First-principles data

- cubic SrNiO3: r2SCAN+SOC theoretical band gap 0.00 eV
- As10Te3 [No. 166]: r2SCAN+D4 density of states within about 0.4 eV of the Fermi level 0.166 states/eV per atom
- Ti5WRu4 [No. 123]: MACE-MPA-0 (machine-learned potential) formation energy -0.61 eV/atom
- Ti2Pt3S3Se7 [No. 156], strained +1.8% in shear between [11-20] and [1-100]: r2SCAN+D3(BJ) theoretical band gap 0.00 eV
- NbVBr6 [No. 162]: r2SCAN+D3(BJ) volume 28.7 Å³/atom
- SnSe [No. 139]: rev-vdW-DF2 density of states within about 0.2 eV of the Fermi level 0.076 states/eV per atom
- BiTeF [No. 186]: DD-RSH-CAM theoretical band gap 1.59 eV
- C8H6Cl4 [No. 2]: SevenNet-0+D3(BJ) (machine-learned potential) formation energy -0.23 eV/atom